- triclinic C12H12ClCuN5O6 in P-1, No. 2: HSE06 sizes of the largest moments within atomic spheres (Cu) 0.73 μB
- orthorhombic TcUCr2O8 in Cmmm, No. 65: HSE06 sizes of the largest moments within atomic spheres (Cr) 2.44 μB, sizes of the largest moments within atomic spheres (Tc) 0.63 μB
- tetragonal RuFe2Sr3O9 in P4/mmm, No. 123: HSE06 sizes of the largest moments within atomic spheres (Fe) 3.67 μB, sizes of the largest moments within atomic spheres (Ru) 1.55 μB, sizes of the largest moments within atomic spheres (O) 0.22 μB
- trigonal VPuInCl6 in P-31c, No. 163: HSE06 sizes of the largest moments within atomic spheres (Pu) 4.72 μB, sizes of the largest moments within atomic spheres (V) 2.50 μB
- Co4IrS8 in C2/m: HSE06 sizes of the largest moments within atomic spheres (Ir) 0.42 μB
- monoclinic FeMnBaF7 in C2/c, No. 15: HSE06 sizes of the largest moments within atomic spheres (Mn) 4.26 μB, sizes of the largest moments within atomic spheres (Fe) 4.09 μB, sizes of the largest moments within atomic spheres (F) 0.10 μB
- orthorhombic calcium ferrite in Cmcm, No. 63: HSE06 sizes of the largest moments within atomic spheres (Fe) 3.93 μB; vs experiment: CaFe2O4 (Pnma): ordered moment = 4 μB (for Fe, 4.2 K)
- orthorhombic langbeinite-type K2Co2S3O12: HSE06 sizes of the largest moments within atomic spheres (Co) 2.67 μB
- Rb3Co2Br8 in R-3m: HSE06 sizes of the largest moments within atomic spheres (Co) 2.50 μB
- monoclinic YAgRbBr6 in C2, No. 5: HSE06 sizes of the largest moments within atomic spheres (Ag) 0.33 μB, sizes of the largest moments within atomic spheres (Br) 0.13 μB
- monoclinic MnH2Br6 in C2/c, No. 15: HSE06 sizes of the largest moments within atomic spheres (Mn) 3.49 μB, sizes of the largest moments within atomic spheres (Br) 0.13 μB
- Ag3Ru(NH3)6(CN)6·2H2O in P-1: HSE06 sizes of the largest moments within atomic spheres (Ru) 0.72 μB
- Mn3O4F2 in P-1: HSE06 sizes of the largest moments within atomic spheres (Mn) 3.39 μB
- monoclinic CrScNaCl6 in C2/c, No. 15: HSE06 sizes of the largest moments within atomic spheres (Cr) 3.47 μB
- tetragonal Mn4LiK11O16 in I-42m, No. 121: HSE06 sizes of the largest moments within atomic spheres (Mn) 1.56 μB
- monoclinic RuCdO4 in P2/c, No. 13: HSE06 sizes of the largest moments within atomic spheres (Ru) 0.88 μB, sizes of the largest moments within atomic spheres (O) 0.15 μB
- triclinic CrSr2BaF8 in P-1, No. 2: HSE06 sizes of the largest moments within atomic spheres (Cr) 3.11 μB
- chalcophanite (ZnMn3O7·3H2O): HSE06 sizes of the largest moments within atomic spheres (Mn) 2.62 μB
- triclinic VLiCl4 in P-1, No. 2: HSE06 sizes of the largest moments within atomic spheres (V) 1.73 μB
- Y6TaO12 in R-3: HSE06 sizes of the largest moments within atomic spheres (O) 0.45 μB
- monoclinic NbTlCsBr6 in C2/c, No. 15: HSE06 sizes of the largest moments within atomic spheres (Nb) 0.70 μB
- triclinic C12H12Br2CuN2O3 in P-1, No. 2: HSE06 sizes of the largest moments within atomic spheres (Cu) 0.71 μB
- monoclinic Fe2CeCl8 in C2/m, No. 12: HSE06 sizes of the largest moments within atomic spheres (Fe) 3.66 μB, sizes of the largest moments within atomic spheres (Ce) 0.77 μB, sizes of the largest moments within atomic spheres (Cl) 0.13 μB
- Cs2AgCaF6 in P4/mmm: HSE06 sizes of the largest moments within atomic spheres (Ag) 0.64 μB, sizes of the largest moments within atomic spheres (F) 0.10 μB
- monoclinic vanadium(III) bromide in C2/c, No. 15: HSE06 sizes of the largest moments within atomic spheres (V) 1.79 μB
- monoclinic CuAgF4 in P21/c, No. 14: HSE06 sizes of the largest moments within atomic spheres (Cu) 0.81 μB, sizes of the largest moments within atomic spheres (Ag) 0.61 μB, sizes of the largest moments within atomic spheres (F) 0.12 μB
- monoclinic InMnTlCl4 in P21/m, No. 11: HSE06 sizes of the largest moments within atomic spheres (Mn) 4.29 μB
- monoclinic MoTa2S6 in Cm, No. 8: HSE06 sizes of the largest moments within atomic spheres (Mo) 0.55 μB
- monoclinic Ag2CrO6P in C2/m, No. 12: HSE06 sizes of the largest moments within atomic spheres (Cr) 0.90 μB, sizes of the largest moments within atomic spheres (O) 0.19 μB
- orthorhombic NiGeO3 in Pmma, No. 51: HSE06 sizes of the largest moments within atomic spheres (Ni) 1.70 μB
- hexagonal Ta4PdS8 in P63/mmc, No. 194: HSE06 sizes of the largest moments within atomic spheres (Pd) 0.73 μB, sizes of the largest moments within atomic spheres (Ta) 0.15 μB
- trigonal MnHgPbCl6 in P-31c, No. 163: HSE06 sizes of the largest moments within atomic spheres (Mn) 4.50 μB